Computed values

r2SCAN+SOC gives tantalum-site lanthanum (LaTa) in A15 Ta3Sn (1/24 substitution) a DOS within ~0.4 eV of E_F of 0.869 states/eV per atom. DFT-LDA predicts that silver-site indium (InAg) in gamma-CuTi-type TiAg (1/16 substitution) has a DOS within ~0.4 eV of E_F of 0.644 states/eV per atom. HSE06 hybrid DFT gives strontium-site barium (BaSr) (next to 4 Ag and 3 Ga) in Ag1 Ga1 Sr2 (Amm2) (1/12 substitution) a DOS within ~0.4 eV of E_F of 0.657 states/eV per atom. r2SCAN+D3(BJ)-ATM gives a neutral yttrium-site vacancy (VY) in Mg1 Sn9 Y2 (P4/mmm) (24-atom host supercell) a DOS within ~0.4 eV of E_F of 0.471 states/eV per atom.